Q: What does r²SCAN+rVV10 give for Rb3LiNp2Se6 (C2/m)?
A: The hole eff. mass (a direction) is 23 m0 and the mh* (∥ b) is 24 m0.

Q: What does r²SCAN+rVV10 give for Rb2Ca2SbP (P4mm, No. 99)?
A: The mh* (ab plane) is 2.2 m0.

Task: estimate the r²SCAN result for SnGeMoO6 (P42nm, No. 102).
Answer: mh* (ab plane) 5.6 m0 and c-axis hole mass mh,c 21 m0

Q: What does r²SCAN give for SmBi2O4I (P4/mmm, No. 123)?
A: The mh* (ab plane) is 0.54 m0.

Q: What does r²SCAN give for MgTe2O5 (Pbcn, No. 60)?
A: The c-axis hole mass mh,c is 0.35 m0, the mh* (∥ b) is 1.1 m0 and the hole eff. mass (a direction) is 1.5 m0.

Q: What does r²SCAN+U give for MnSnO4 (I41md, No. 109)?
A: The mh* (ab plane) is 1.6 m0 and the c-axis hole mass mh,c is 1.9 m0.

Task: estimate the r²SCAN+U result for V4OF11 (P1, No. 1).
Answer: hole effective mass at 20° from [1−10] 5.2 m0 and hole effective mass at 17° from [110] 6.8 m0

Task: estimate the r²SCAN+rVV10 result for CdSnCl4 (P2/m, No. 10).
Answer: hole effective mass at 11° from the normal to the ab plane 0.92 m0, mh* (∥ b) 3.6 m0 and hole eff. mass (11° from a) 6.0 m0